| Compound | Case | Method | Remark | Isotropic hyperfine coupling constant of ¹⁷⁷Hf [MHz] | ¹⁷⁷Hf dipolar HFC A$_{dip}$ (A∥ = A$_{iso}$ + 2A_dip) [MHz] |
|---|---|---|---|---|---|
| m-HfO$_2$ | substitutional niobium on the hafnium site (Nb$_\text{Hf}$), charge 0, spin 1/2, about C1 symmetry, nucleus: Hf with 7 O at 2.05 to 2.25 Å, 3.45 Å from the atom with the most spin | r²SCAN on HSE06 geometries | hardly checked against measurements for such a metal; the isotropic part lacks core polarization | 5.69 | -0.17 |